{"formula": "Zn2HgS3", "sg": "P3m1", "xc": "MACE-MPA-0 (machine-learned potential)", "remark": "without LO-TO splitting", "top optical phonon [cm-1]": 311}
{"formula": "CoCu3", "sg": "Cmmm", "xc": "DFT-PBEsol", "remark": "without LO-TO splitting", "top optical phonon [cm-1]": 279}
{"formula": "SnSi2Ge3", "sg": "Imm2", "case": "-0.5% uniaxial strain along [001]", "xc": "GFN1-xTB (tight binding)", "remark": "without LO-TO splitting", "top optical phonon [cm-1]": 353}
{"formula": "CaLaAg4Ge4", "sg": "C2/m", "xc": "PET-OMAD-S (machine-learned potential)", "remark": "without LO-TO splitting", "top optical phonon [cm-1]": 257}
{"formula": "YInN2", "sg": "R-3m", "xc": "DFT-PBEsol", "remark": "without LO-TO splitting", "top optical phonon [cm-1]": 539}
{"formula": "LiRuIn2", "sg": "Fm-3m", "case": "+4.5% biaxial strain in the (110) plane", "xc": "DFT-PBE", "remark": "doubtful: the differences between the cells may be largely numerical noise or rounding; without LO-TO splitting", "top optical phonon [cm-1]": 340}
{"formula": "HgMg2O3", "sg": "Cm", "xc": "SevenNet-l3i5 (machine-learned potential)", "remark": "without LO-TO splitting", "top optical phonon [cm-1]": 540}
{"formula": "D03 Mg3La", "xc": "DFT (r2SCAN)", "remark": "without LO-TO splitting", "top optical phonon [cm-1]": 231}
{"formula": "Ga5AlPAs5", "sg": "P3m1", "xc": "SevenNet-0 (machine-learned potential)", "remark": "without LO-TO splitting", "top optical phonon [cm-1]": 333}
{"formula": "TlPbI2Br", "sg": "P21/m", "xc": "MACE-MPA-0 (machine-learned potential)", "remark": "without LO-TO splitting", "top optical phonon [cm-1]": 112}
{"formula": "ordered Sc0.375Al0.625N", "sg": "Pm", "xc": "DFT-PBEsol", "remark": "without LO-TO splitting", "top optical phonon [cm-1]": 758}
{"formula": "sinoite (Si2N2O)", "case": "-2% biaxial strain in the (001) plane", "xc": "DFT-PBEsol", "remark": "without LO-TO splitting", "top optical phonon [cm-1]": 1076}
{"formula": "B2NP", "sg": "P3m1", "xc": "GFN1-xTB (tight binding)", "remark": "without LO-TO splitting", "top optical phonon [cm-1]": 938}
{"formula": "AlBN2", "sg": "R3m", "case": "+2% biaxial strain in the (0001) plane", "xc": "PET-OMat-S (machine-learned potential)", "remark": "without LO-TO splitting", "top optical phonon [cm-1]": 997}
{"formula": "L12-ordered Au3Cu", "xc": "DFT-PBEsol", "remark": "without LO-TO splitting", "top optical phonon [cm-1]": 168}
{"formula": "BaTaAu4Al4", "sg": "P4mm", "xc": "PET-OMat-S (machine-learned potential)", "remark": "without LO-TO splitting", "top optical phonon [cm-1]": 418}
{"formula": "CsCl-type GdAg", "sg": "Pm-3m", "xc": "PBEsol+U", "remark": "without LO-TO splitting", "top optical phonon [cm-1]": 110}
{"formula": "rutile ZnF2", "sg": "P42/mnm", "case": "+2.25% shear strain between [001] and [100]", "xc": "DFT-PBE", "remark": "without LO-TO splitting", "top optical phonon [cm-1]": 480, "expt.": "unstrained ZnF2 (rutile, P42/mnm): highest zone-centre phonon = 522 cm⁻¹ (single crystal, B2g, Raman)"}
{"formula": "Ga3P2As", "sg": "Imm2", "xc": "r2SCAN+D3(BJ)-ATM", "remark": "without LO-TO splitting", "top optical phonon [cm-1]": 381}
{"formula": "GaBP2", "sg": "R3m", "case": "-0.8% biaxial strain in the (0001) plane", "xc": "PET-OMat-S (machine-learned potential)", "remark": "without LO-TO splitting", "top optical phonon [cm-1]": 709}
{"formula": "ordered Ge0.75Si0.25O2", "sg": "Cmmm", "case": "+1% biaxial strain in the (100) plane", "xc": "DFT-PBE", "remark": "without LO-TO splitting", "top optical phonon [cm-1]": 799}
{"formula": "GeV2C2Sn", "sg": "P3m1", "xc": "MACE-MPA-0 (machine-learned potential)", "remark": "without LO-TO splitting", "top optical phonon [cm-1]": 538}
{"formula": "half-Heusler NbFeSb", "case": "+2.25% shear strain between [001] and [110]", "xc": "PET-OMat-S (machine-learned potential)", "remark": "without LO-TO splitting", "top optical phonon [cm-1]": 274}
{"formula": "B2 CoAl", "sg": "Pm-3m", "xc": "DFT-PBE", "remark": "without LO-TO splitting", "top optical phonon [cm-1]": 327}